the decomposition of surface-bound NH3 to surface-bound NH2 and H on Ir(211) with 9.1 coadsorbed NH per nm² (1.09 nm² cell) was studied in harmonic transition-state theory on r2SCAN+rVV10//rev-vdW-DF2 (remark: the same calculation in rev-vdW-DF2 missed its lab check on clean surfaces' barriers), where its decadic logarithm of the forward rate coefficient in s⁻¹ at 200 °C equals -1.5, its decadic logarithm of the forward rate coefficient in s⁻¹ at 300 °C equals 1.0, its decadic logarithm of the forward rate coefficient in s⁻¹ at 400 °C equals 2.8 and its decadic logarithm of the reactive sticking coefficient at 300 °C in the absence of blocking by the layer equals -6.7.